Formula, Space group, Case, Method, Remark, "Change in the work of rigid separation from the pure host value, per cobalt atom [eV]", σ_max of the rigid traction–separation curve (estimated at the r²SCAN peak position) [GPa], "Relative change in peak traction compared with the pure crystal, estimated at the r2SCAN peak opening [%]"
Ru, "P63/mmc, No. 194", "cleavage through a sheet of Co on Ru sites in the (0001) plane, 7.9 Co atoms/nm² (1 per 2 primitive surface cells), charge-neutral supercell, cleaved between atomic layers 2.13 Å apart", RPBE on rescaled r²SCAN geometries, not checked against measurements, -0.28, 32.4, -7.3